At the WC level, GaRbBr6 (space group P1, #1) (remark: doubtful) shows a me* of 2.16 m0. At the rVV10 level, ordered ZnPb2I5.5Br0.5 (space group Pm, #6) shows a me* of 0.31 m0. According to DFT-r2SCAN, Ta2VAlO8 (space group I-4, #82) (remark: doubtful) has a me* of 3.08 m0. At the DFT-PBEsol level, HfIn2Br2I4 (space group C2/m, #12) (remark: doubtful) shows a me* of 0.91 m0. According to DFT-PBEsol, Al4AgLi3O8 (space group R-3m, #166) has a me* of 0.67 m0. According to DFT-HSE06, LiKTeBr4Cl2 (space group C2, #5) has a me* of 1.15 m0. At the OFR2 level, Pb2SrTe3 (space group P-3m1, #164) shows a me* of 0.20 m0. According to BEEF-vdW, N-diniobium pentoxide has a me* of 0.69 m0. Experiment gives Nb2O5 (α) an electron mass of 4 m_e (oxygen-deficient, n-type, Seebeck effect). According to SCAN, C8H6I4 (space group P-1, #2) (under 3 GPa pressure) has a me* of 2.32 m0. According to WC, RaAgSF (space group P4/nmm) has a me* of 0.25 m0. At the TASK level, C4H8N3O4P (space group P1) (remark: doubtful) shows a me* of 6.17 m0. At the DFT-PBEsol level, hexagonal dilithium peroxide (uniaxial strain ε = +1.5% along [1-100]) shows a me* of 0.90 m0. According to DFT (LDA), C10Br8 (space group P21/c) has a me* of 1.39 m0. At the rVV10 level, C9H8BrNO2 (space group P-1, #2) (under 8 GPa pressure) (remark: doubtful) shows a me* of 2.91 m0. At the DFT-r2SCAN level, MnCuO2 (space group P-1, #2) shows a me* of 1.03 m0. According to DFT (LDA), Ag2GeS3 (space group Cc, #9) ((001) biaxial strain, ε = +1.5%) has a me* of 0.08 m0. According to DFT (LDA), ordered NaNbSe1.5S0.5 (space group P3m1, #156) has a me* of 0.53 m0. At the DFT-HSE06 level, Li7TaO6 (space group R3) (+3% shear strain between [11-20] and [1-100]) (remark: doubtful) shows a me* of 2.55 m0. According to DFT (LDA), Al2SiO5 (space group Cmcm, #63) (lattice fixed to that of Al2TiO5) has a me* of 0.38 m0. At the r²SCAN+rVV10 level, In2Ge2O5 (space group P-3m1, #164) shows a me* of 0.20 m0. According to DFT-PBEsol, ordered Cs2Rb0.5K0.5Sb (space group P-62m, #189) (remark: doubtful: the gap is so narrow that the bands may be inverted) has a me* of 0.15 m0. According to DFT-HSE06, ordered In0.25Al0.75As0.75P0.25 (space group Amm2, #38) has a me* of 0.31 m0. At the DFT-PBEsol level, ordered OsSbTe0.5S0.5 (space group P-1, #2) (uniaxial strain ε = -3.6% along [010]) shows a me* of 0.49 m0. According to SOGGA, ordered Mg0.4Cd0.6S0.6Se0.4 (space group R3m, #160) has a me* of 0.14 m0.